{"formula": "Fm3̄m Pt(111)/P4₂/nmc HfO₂(100), coincidence cell 4", "xc": "r2SCAN+rVV10", "minimum distance across the interface d_min [Å]": 2.07, "interfacial dipole shift [eV]": 1.59}
{"formula": "Im3̄m K(110)/P6₃/mmc MoS₂(0001) interface", "xc": "r2SCAN+rVV10 with HSE06 band edges", "remark": "this method failed a lab check: a barrier's change between two metals on one substrate", "electron injection barrier [eV]": 0.398, "hole injection barrier [eV]": 1.05}
{"formula": "Fm3̄m SrS(100)/I4₁/amd LuVO₄(110) stack", "xc": "r2SCAN+rVV10 with HSE06 band edges", "VBO (film − the substrate) [eV]": 3.13, "CBO (film − the substrate) [eV]": 2.13}
{"formula": "Ag(111) on TiAl-ended Ti3AlN(111) (antiperovskite structure)", "xc": "r2SCAN+rVV10", "separation work [J/m²]": 2.96, "Wad (capped at 2γ_metal) [J/m²]": 2.48, "angle of contact [deg]": 0, "interfacial separation [Å]": 2.37}